We ran HSE06 on TaNb3V4Al4 (space group Pmm2) (under biaxial strain of +1% in the (001) plane) and found that its DOS near EF (about ±0.4 eV) is 0.602 states/eV per atom, its strain energy is 3.169 meV per atom and its mean in-plane normal stress in the tension-positive convention is 3.076 GPa. When Ta2NbRu6Pt3 (space group C2/m) (at a pressure of 4 GPa) is calculated with r2SCAN+rVV10+SOC, the DOS near EF (about ±0.4 eV) is 0.669 states/eV per atom. When CrHfAs2 (space group P-3m1) (under biaxial strain of +2% in the (0001) plane) is calculated with N12, the DOS near EF (about ±0.4 eV) is 0.537 states/eV per atom, the largest local magnetic moment (spin contribution) is 2.237 μB, the strain energy is 6.521 meV per atom and the mean in-plane normal stress in the tension-positive convention is 3.085 GPa. We ran SCAN+rVV10 on HfWMo2Te8 (space group C2) and found that its DOS near EF (about ±0.4 eV) is 0.510 states/eV per atom.